First-principles data

* MnCoSb6 (space group C2/m), neutral missing Sb atom (VSb) (site 1 of 4), vs. pure elements, 32 atoms/cell: GGA-PBEsol defect formation enthalpy ΔH_f 2.6 eV
* Ge3Si3N8 (space group R3), neutral missing N atom (VN) (next to 3 Si), vs. pure elements, 28 atoms/cell: GGA-PBE defect formation enthalpy ΔH_f 4.9 eV
* CaZn5O6 (space group P3m1), neutral O vacancy (site 2 of 6), 36-atom cell, from the pure elements: MACE-MPA-0+D3(BJ) (machine-learned potential) defect formation enthalpy ΔH_f 4.5 eV
* NbWMoSi6 (space group I4mm), neutral Mo on the W site (MoW), vs. pure elements, 36 atoms/cell: rSCAN (remark: doubtful: it includes the strain energy of another functional's geometry) defect formation enthalpy ΔH_f -0.4 eV
* hP12-WB2 (space group P63/mmc), neutral missing B atom (VB) (site 1 of 3), B-rich environment, 48 atoms per supercell: SevenNet-0 (machine-learned potential) defect formation enthalpy ΔH_f 1.5 eV
* Hf2Ta3C5 (space group C2/m), neutral interstitial H atom (H(i)), vs. pure elements, 30 atoms/cell: r²SCAN defect formation enthalpy ΔH_f 1.3 eV
* Al2PAs (space group R3m), neutral native As interstitial (As(i)), vs. pure elements, 52 atoms/cell: r²SCAN (remark: doubtful: it includes the strain energy of another functional's geometry) defect formation enthalpy ΔH_f 4.0 eV
* In2GaAlN4 (space group Pm), neutral missing N atom (VN) (next to 1 Al), vs. pure elements, 32 atoms/cell: GGA-PBE defect formation enthalpy ΔH_f 2.0 eV